First-principles data

| Crystal | Symmetry | Case | Theory | Remark | Result |
|---|---|---|---|---|---|
| HfSSe<sub>2</sub>TaTe | C2/m | (010)-plane biaxial strain: -1.6% | DFT-LDA | - | D(E) averaged from about 0.4 eV below to about 0.4 eV above E<sub>F</sub> 0.410 states/eV per atom |
| Mg5ZrTa3 | C2/m | C2/m order with 50% unlike pairs | GGA-PBEsol | - | D(E) averaged from about 0.4 eV below to about 0.4 eV above E<sub>F</sub> 0.608 states/eV per atom; total energy with respect to the Imm2-ordered phase 1.286 meV/atom |
| Hf<sub>4</sub>Ir<sub>4</sub>Mo<sub>3</sub>WZr<sub>4</sub> | P-43m | (001)-plane biaxial strain: +1.5% | r2SCAN meta-GGA | - | D(E) averaged from about 0.4 eV below to about 0.4 eV above E<sub>F</sub> 0.791 states/eV per atom; strain energy E<sub>s</sub> 9.038 meV/atom; average in-plane stress (tensile positive) 5.409 GPa |
| AlFe<sub>3</sub>Pt<sub>12</sub> | P4/mmm | - | r2SCAN meta-GGA | - | D(E) averaged from about 0.4 eV below to about 0.4 eV above E<sub>F</sub> 0.665 states/eV per atom; spin polarisation in the vicinity of the Fermi level -0.88 %; maximum atom-resolved spin moment 3.544 μ_B |
| Al<sub>2</sub>Cd<sub>5</sub> | C2/c | keeping the Ag<sub>5</sub>Al<sub>2</sub> lattice | GGA-PBEsol | - | D(E) averaged from about 0.4 eV below to about 0.4 eV above E<sub>F</sub> 0.344 states/eV per atom |
| HfZrSn2Se8 | P-1 | - | rMS-RPBEl | doubtful: the average over energy may be far from the value at the Fermi level itself, and can even change the other way | D(E) averaged from about 0.4 eV below to about 0.4 eV above E<sub>F</sub> 0.276 states/eV per atom |
| Al<sub>2</sub>CuRu | P4/mmm | - | MS-PBEl | - | D(E) averaged from about 0.4 eV below to about 0.4 eV above E<sub>F</sub> 0.422 states/eV per atom |
| GeSiTaV<sub>2</sub>Zr | Pm | - | v2-sregTM | - | D(E) averaged from about 0.4 eV below to about 0.4 eV above E<sub>F</sub> 0.481 states/eV per atom |
| Al<sub>5</sub>CoNbRu<sub>5</sub> | I-4m2 | P = 3 GPa | HSE06 hybrid DFT | - | D(E) averaged from about 0.4 eV below to about 0.4 eV above E<sub>F</sub> 0.322 states/eV per atom |
| Pt<sub>4</sub>Se | P-42<sub>1</sub>c | - | DFT-LDA | - | D(E) averaged from about 0.4 eV below to about 0.4 eV above E<sub>F</sub> 0.626 states/eV per atom |
| Mg<sub>2</sub>N<sub>4</sub>TaZr | Imma | ordered Imma structure with 62% unlike-atom pairs | GGA-PBEsol | - | D(E) averaged from about 0.4 eV below to about 0.4 eV above E<sub>F</sub> 0.137 states/eV per atom; isotropic shear modulus μ (Hill approximation) 169.1 GPa; modulus of elasticity (Hill average) 407.7 GPa; highest zone-center phonon frequency of the computed cell 663.0 cm^-1; total energy with respect to the P2/m-ordered phase 16.57 meV/atom; Poisson's ratio ν<sub>H</sub> in the Hill approximation 0.205 |
| GePtW | Pnma | - | HSE06 hybrid DFT | - | D(E) averaged from about 0.4 eV below to about 0.4 eV above E<sub>F</sub> 0.405 states/eV per atom |
| Ni8AuAgSn2 | P3m1 | - | WC | - | D(E) averaged from about 0.4 eV below to about 0.4 eV above E<sub>F</sub> 1.121 states/eV per atom |
| AlIrO<sub>4</sub> | I4<sub>1</sub>md | P = 10 GPa | r²SCAN+rVV10 | - | D(E) averaged from about 0.4 eV below to about 0.4 eV above E<sub>F</sub> 0.283 states/eV per atom |
| Cu<sub>6</sub>Ta<sub>7</sub> | R-3m | - | r2SCAN meta-GGA | - | D(E) averaged from about 0.4 eV below to about 0.4 eV above E<sub>F</sub> 0.725 states/eV per atom |
| C14 Co<sub>2</sub>Ta | P6<sub>3</sub>/mmc | (10-10) biaxial strain, ε<sub>∥</sub> = +3.6%, ε<sub>⊥</sub> = 0 | GGA-PBEsol | - | D(E) averaged from about 0.4 eV below to about 0.4 eV above E<sub>F</sub> 1.559 states/eV per atom; strain energy E<sub>s</sub> 56.09 meV/atom; average in-plane stress (tensile positive) 18.93 GPa |